Crystal, Space group, Method, Result
Pt2HfGa, P63/mmc, r²SCAN, absorptive part ε2 of the interband dielectric function averaged from 800 to 2500 nm 15
Cs2Rb3NpO6, C2/m, r²SCAN, minimum neptunium–oxygen bond distance d_min 2.03 Å; minimum rubidium–oxygen bond distance d_min 2.78 Å; minimum cesium–oxygen bond distance d_min 3.00 Å